| Compound | Space group | Case | Functional | Calculated band gap [eV] |
|---|---|---|---|---|
| monoclinic S4 Se4 Sn2 W1 Zr1 | C2/m | 1 + 1 superlattice | HSE03 | 0.00 |
| Co2Cu2AlIn | P3m1 | 1 + 1 superlattice | PBE | 0.00 |